Computed values

| Compound | Symmetry | Method | Remark | Excess enthalpy over a mechanical mixture of P3̄m1 Ca₂SnTe₃ and P3̄m1 Ca₂SnSe₃ [meV per atom] |
|---|---|---|---|---|
| Ca₂SnTe₂Se | C2/m, no. 12 | LDA | doubtful: it includes the strain energy of another functional's geometry | 32.13 |
| ordered Ca₂SnTe₁.₅Se₁.₅ | C2/m, no. 12 | LDA | doubtful: it includes the strain energy of another functional's geometry | 25.64 |